| Compound | Symmetry | System | Theory | Remark | Result |
|---|---|---|---|---|---|
| amorphous In-Zn-O with In:Zn = 1:5 | - | Zn atom (bonded to 4 O; 3.63 Å from the defect) at interstitial H (charge -1; as H on metal; nearest metals Zn at 1.6 Å, Zn at 1.7 Å, Zn at 2.4 Å, Zn at 2.5 Å and In at 3.1 Å) | r2SCAN | not checked against measurements; a learned potential made the glass; usually not the lowest form at this charge; without the cell's charged background, about 0.2 eV higher per unit of positive charge; with the core hole its sign may differ | initial-state Zn 1s core-level shift (CLS) from the mean Zn binding energy in the defect-free film -0.27 eV; Zn 1s binding energy shift without final-state effects, relative to the same atom in the absence of the defect -0.35 eV |
| Pt2Al3 | P-3m1 | unsupported 0.8-nm-thick nanosheet with (10-10) faces, made, 7 atomic layers, both faces Al-terminated, 300 K, current along [1-210] | RPBE on rescaled r²SCAN geometries | not checked against measurements | ballistic Landauer conductance per unit width at μ − EF = -0.2 eV 3.27 G₀/nm; ballistic Landauer conductance per unit width at μ − EF = -0.1 eV 3.04 G₀/nm; ballistic Landauer conductance per unit width at μ − EF = +0.1 eV 3.79 G₀/nm; ballistic Landauer conductance per unit width at μ − EF = +0.2 eV 5.03 G₀/nm |
| adsorbed cyclo[CH2CH2CH2CH2CH2CH2CHCH] on θ-phase CuAl2(101) with Al/Cu termination | - | - | r²SCAN+rVV10//rev-vdW-DF2 | the same calculation in rev-vdW-DF2 missed its lab check on binding energies | harmonic ΔG_ads at 200 °C, 10 Pa 0.47 eV; harmonic ΔG_ads at 300 °C, 10 Pa 0.73 eV; harmonic ΔG_ads at 400 °C, 10 Pa 0.98 eV |
| otherwise H-covered AlN(0001) | - | reaction N2H4(g) + C2H5* → N2H3* + C2H6(g) (exchange with a surface group; the molecule's H atom bonds to the surface group's C atom, and the rest of the molecule stays on the surface) at a surface Al atom, H on three top atoms in four, a neighbouring Al bears H, 1.00 nm² cell | r²SCAN+rVV10 | its k-points omit Γ, so the gap may be too wide; the surface rearranged as it relaxed | energy of the slab's lowest unoccupied state relative to the vacuum level after reaction and removal of any gas-phase product -3.00 eV |
| Ru | P63/mmc | Ti-F pair (Ti on Ru's site and F off-centre on a vacant Ru site), 96-site supercell, 3.58 Å apart, on lattice sites 4.27 Å apart, sharing 3 host neighbours, F beside 3 Ru | r2SCAN | this method missed its lab check on indium's pairs in Cu and Ag; may include binding to the vacancy beside F; the interaction reaches far, so further shells and periodic images may matter | binding energy (positive for attraction) -0.164 eV |
| W self-diffusion along the Σ9 (221)[1-10] symmetric tilt grain boundary in bcc W | - | - | PBEsol | the same calculation in r2SCAN missed its lab check; may depend on the cell's width | migration energy of the W self-interstitial atom (SIA) in the [1-10] direction 2.28 eV; migration energy of the W self-interstitial atom (SIA) in the [11-4] direction 2.28 eV |
| the reaction SiHI* → SiH* + I* on Co/Si-terminated CoSi2(110) | - | - | rev-vdW-DF2 | this method missed its lab check | energy barrier for the surface reaction from the adsorbed initial state 0.15 eV |
| MoSi2 | I4/mmm | Fe on Si's site, rich limits set by the pure elements or spontaneous vacancies, ignoring other compounds | r2SCAN | not checked against measurements; may not be converged with the cell's size | dissolution energy of Fe from bulk Fe (Mo-rich) 1.14 eV; dissolution energy of Fe from bulk Fe (Si-rich) 1.85 eV |
| zinc-blende SiGe | F-43m | Sn on Ge's site next to a vacancy of Si, an ordered alloy, charge -1, spin 1/2, about Cs symmetry, nucleus: Ge with 3 Si at 2.40 to 2.46 Å and 1 Sn at 2.94 Å, 3.75 Å from the atom with the most spin | HSE06 | sensitive to the k-mesh | spin-up minus spin-down electron count in the atom's Voronoi cell -0.033 electrons; s contribution to the site's PAW-sphere spin magnetisation -0.010 electrons; p-projected spin magnetization within the atom's PAW sphere -0.014 electrons; d contribution to the site's PAW-sphere spin magnetisation 0.001 electrons |
| gas-phase ligand exchange between WOF4 and Ga(CH3)3 to form WO(CH3)F3 and Ga(CH3)2F | - | - | PBE0-D3(BJ)//ωB97X-D3(BJ) | not checked against measurements; a lower saddle may exist | ΔH‡ (298 K, singlet path, vs. separated reactants) 16.4 kJ/mol |
| NiAl | Pm-3m | in uniaxial strain normal to (110), lateral lattice held | r2SCAN | - | longitudinal elastic constant CL in the small-strain limit 324 GPa |
| monoclinic ZrO2 | P2_1/c | germanium-titanium pair (Ge_{Zr}–Ti_{Zr}), charge +1, spin 1/2, about C1 symmetry, nucleus: O with 3 Zr at 2.12 to 2.22 Å and 1 Ti at 2.37 Å, 2.51 Å from the atom with the most spin | r²SCAN on HSE06 geometries | a lower, rearranged state exists; in a test radical the isotropic part was over 25% off the all-electron value | ¹⁷O A_iso -6.35 MHz; ¹⁷O dipolar hyperfine coupling T (A∥ = a_iso + 2T) -4.09 MHz |
| 6-cation-layer free-standing (100) slab of α-PbO2-structured TiO2 (Pbcn) | - | indexed on a 4.5 × 5.5 × 4.9 Å cell, with 1 H2O taken up on each face per 27 Å² cell | LDA on r²SCAN+rVV10 geometries | not checked against measurements; these methods wrongly put other TiO2 phases below rutile | energy with respect to bulk rutile (P42/mnm) and gas-phase H2O at 0 K 104.3 meV per cation; bulk transformation energy from rutile (P42/mnm) to the polymorph from which the slab was cut -28.2 meV per cation |
| SiO2-covered 4H-SiC(11-20) | - | C atom (bonded to 3 Si at 1.77 to 1.78 Å; 2.1 Å from the defect's centre; 5.5 Å into the 4H-SiC from the interface) at a Si vacancy (charge -3; spin moment 1 μB; 3.8 Å into the 4H-SiC from the interface) in a stack | PBEsol ΔSCF on HSE06 geometries | atoms' shifts narrowly missed their lab check; one small model of the interface | initial-state contribution to the C 1s core-level shift relative to the same atom without the defect -2.49 eV; final-state term of ΔEB(C 1s) relative to the same atom in the defect-free model -0.36 eV |
| (111) face of bare iridium | - | ordered monolayer of the alkyne C6H10 (R-C≡CH → RCC* + ½ H2, R = butyl) | r²SCAN+rVV10 on rev-vdW-DF2 geometries | this kind of calculation missed its lab check | packing density with the lowest energy per molecule among 3.93, 4.49 and 5.24 3.93 molecules/nm² |
| zinc-blende CdS | F-43m | palladium interstitial (Pd_{i}), with the pure elements as reservoirs | rev-vdW-DF2 with HSE06 band edges | a lower state may be missing; not checked against measurements | formation energy (EF = Eg/2) 1.36 eV; stable charge state q at midgap EF 0.00 e |